Calculated properties

Co3TaTi4 (P4/mmm)
functional: PET-OMat-S (machine-learned potential)
elastic constant C44: 67.61 GPa
Poisson's ratio (Hill average): 0.347
longitudinal speed of sound in a polycrystal: 5.327 km/s
transverse speed of sound in a polycrystal: 2.578 km/s
elastic Debye temperature: 355.3 K

Pt2ScLaMg (F222)
functional: r²SCAN+SOC
calculated band gap: 0.0 eV